Q: What does r2SCAN+rVV10 give for a Sn3Te(100) slab [P4/mmm]?
A: The surface formation energy is 0.6 J/m².

Task: estimate the DFT (r2SCAN) result for Sm2Mo2C3 [C2/m].
Answer: second-largest principal plasma energy ħω_p as a fraction of the largest 0.98, fraction of incident solar radiation absorbed by a flat surface 53 %, light transmittance τv of a layer of thickness 200 nm under daylight illumination 0.00 %, LSPR quality factor −ε′/ε″ (λ = 555 nm) 0.00, R at 555 nm 42 % and polarization-dependent reflectance difference (555 nm) 7 points

Q: What does r2SCAN+rVV10 give for PbSnO3 [R-3]?
A: The maximum directional lattice thermal conductivity at 300 K from the Boltzmann transport equation with r2SCAN is 11.84 W/(m K).

Task: estimate the r2SCAN+rVV10, quasi-harmonic to first order result for RbGeH [P21/m].
Answer: mode-averaged Grüneisen parameter at 300 K calculated with the r²SCAN functional 1.08